First-principles data

Q: What does PBEsol give for monoclinic Al₂In₂PAsSb₂ in Cm (-1.5% uniaxial strain parallel to [100])?
A: The energy difference ΔE with respect to the unstrained lattice is 1.767 meV atom⁻¹ and the applied uniaxial stress (σ > 0 for tension) is -1.358 GPa.

Task: estimate the r2SCAN result for tetragonal HfZrPd₂Cu₂Al₂ in P4̄m2.
Answer: density of states within about 0.2 eV of the Fermi energy 0.386 states/eV per atom

Task: estimate the HSE12s result for rhombohedral B₂AsSb in R3m (ε = +3% along [11̄00], all other strain components zero).
Answer: calculated band-gap energy 1.06 eV

Q: What does PBEsol give for monoclinic Cs₃RbTe₄ in Pm?
A: The bulk modulus B is 14 GPa.

Q: What does PBEsol give for α-BFO (-3% equibiaxial strain in (0001), other strain components zero)?
A: The total magnetic moment per atom is 0.00 Bohr magnetons per atom.
Measurements on BiFeO3 (perovskite) find a saturation moment per atom of 0.01 μB (in a saturating field, 5 K, weak ferromagnetism of canted antiferromagnet, epitaxial film, SQUID magnetometry).

Q: What does PBEsol give for monoclinic Cu₂CdSiSTeSe₂ in Cm?
A: The volume is 22.3 Å3/atom.

Task: estimate the r2SCAN+D3(BJ) result for tetragonal ZnHfN₂ in I4̄2d ((001)-plane biaxial strain: +1.6%).
Answer: volume 13.5 Å3/atom

Task: estimate the PBEsol result for tetragonal YCu₅Sb in P4/mmm (using the YPd₅Sb cell parameters).
Answer: average nearest-neighbour interatomic distance 2.712 angstrom and mean first-shell distance ⟨R⟩ for the Cu site 2.874 angstrom